{"formula": "SrMg3Al2", "sg": "C2/m", "xc": "r²SCAN", "states at the Fermi level per eV per atom of its element (Sr 4d)": 0.43, "states at the Fermi level per eV per atom of its element (Al 3p)": 0.69}
{"formula": "tetragonal V4Rh5Zn", "sg": "P4/mmm", "xc": "r²SCAN", "states at the Fermi level per eV per atom of its element (V 3d)": 1.07, "states at the Fermi level per eV per atom of its element (Rh 4d)": 0.36, "states at the Fermi level per eV per atom of its element (Zn 3d)": 0.012}
{"formula": "Sc5Sn3", "sg": "P63/mcm", "xc": "r²SCAN", "states at the Fermi level per eV per atom of its element (Sc 3d)": 0.88, "states at the Fermi level per eV per atom of its element (Sn 5s)": 0.006, "states at the Fermi level per eV per atom of its element (Sn 5p)": 0.069}
{"formula": "monoclinic FeTa2Se6", "sg": "C2/m", "xc": "r2SCAN+rVV10", "states at the Fermi level per eV per atom of its element (Fe 3d)": 0.43, "states at the Fermi level per eV per atom of its element (Ta 5d)": 0.22, "states at the Fermi level per eV per atom of its element (Se 4p)": 0.093}
{"formula": "tetragonal La2Au4InAl3", "sg": "P-4m2", "xc": "r²SCAN", "states at the Fermi level per eV per atom of its element (La 5d)": 1.09, "states at the Fermi level per eV per atom of its element (La 4f)": 0.10, "states at the Fermi level per eV per atom of its element (Au 5d)": 0.12, "states at the Fermi level per eV per atom of its element (In 5s)": 0.027, "states at the Fermi level per eV per atom of its element (In 5p)": 0.38, "states at the Fermi level per eV per atom of its element (Al 3p)": 0.54}
{"formula": "monoclinic KSrPtO3", "sg": "C2/m", "xc": "r²SCAN", "states at the Fermi level per eV per atom of its element (Sr 4d)": 0.056, "states at the Fermi level per eV per atom of its element (Pt 5d)": 1.08, "states at the Fermi level per eV per atom of its element (O 2p)": 0.49}
{"formula": "cubic TiTa3N4", "sg": "Pm-3m", "xc": "r²SCAN", "states at the Fermi level per eV per atom of its element (Ti 3d)": 0.92, "states at the Fermi level per eV per atom of its element (Ta 5d)": 0.59, "states at the Fermi level per eV per atom of its element (N 2p)": 0.12}
{"formula": "orthorhombic V5Cr6Al", "sg": "Immm", "xc": "r²SCAN", "states at the Fermi level per eV per atom of its element (V 3d)": 0.91, "states at the Fermi level per eV per atom of its element (Cr 3d)": 0.46, "states at the Fermi level per eV per atom of its element (Al 3p)": 0.29}
{"formula": "YRuAl3", "sg": "Pm-3m", "xc": "r²SCAN", "states at the Fermi level per eV per atom of its element (Y 4d)": 0.38, "states at the Fermi level per eV per atom of its element (Ru 4d)": 0.65, "states at the Fermi level per eV per atom of its element (Al 3p)": 0.19}
{"formula": "MnTeO2", "sg": "R-3m", "xc": "r2SCAN+U", "states at the Fermi level per eV per atom of its element (Mn 3d)": 0.28, "states at the Fermi level per eV per atom of its element (Te 5s)": 0.047, "states at the Fermi level per eV per atom of its element (Te 5p)": 0.33, "states at the Fermi level per eV per atom of its element (O 2p)": 0.21}
{"formula": "tetragonal BaY4Au5", "sg": "P4/mmm", "xc": "r²SCAN", "states at the Fermi level per eV per atom of its element (Ba 5d)": 0.80, "states at the Fermi level per eV per atom of its element (Y 4d)": 0.71, "states at the Fermi level per eV per atom of its element (Au 5d)": 0.075}
{"formula": "rhombohedral Ti2Cr3Si", "sg": "R-3m", "xc": "r²SCAN", "states at the Fermi level per eV per atom of its element (Ti 3d)": 1.10, "states at the Fermi level per eV per atom of its element (Cr 3d)": 0.81, "states at the Fermi level per eV per atom of its element (Si 3p)": 0.13}
{"formula": "Sr3Zn2Ga", "sg": "P4/mmm", "xc": "r²SCAN", "states at the Fermi level per eV per atom of its element (Sr 4d)": 0.60, "states at the Fermi level per eV per atom of its element (Zn 3d)": 0.004, "states at the Fermi level per eV per atom of its element (Ga 4s)": 0.037, "states at the Fermi level per eV per atom of its element (Ga 4p)": 0.73}
{"formula": "orthorhombic YSc2Cu2", "sg": "Cmcm", "xc": "r²SCAN", "states at the Fermi level per eV per atom of its element (Y 4d)": 0.93, "states at the Fermi level per eV per atom of its element (Sc 3d)": 1.13, "states at the Fermi level per eV per atom of its element (Cu 3d)": 0.12}
{"formula": "cubic Cu6CoGeS8", "sg": "F-43m", "xc": "r²SCAN", "states at the Fermi level per eV per atom of its element (Cu 3d)": 0.56, "states at the Fermi level per eV per atom of its element (Co 3d)": 0.98, "states at the Fermi level per eV per atom of its element (Ge 4s)": 0.005, "states at the Fermi level per eV per atom of its element (Ge 4p)": 0.024, "states at the Fermi level per eV per atom of its element (S 3p)": 0.58}
{"formula": "tetragonal HfFe4Zn8", "sg": "I4/mmm", "xc": "r²SCAN", "states at the Fermi level per eV per atom of its element (Hf 5d)": 1.05, "states at the Fermi level per eV per atom of its element (Fe 3d)": 1.08, "states at the Fermi level per eV per atom of its element (Zn 3d)": 0.018}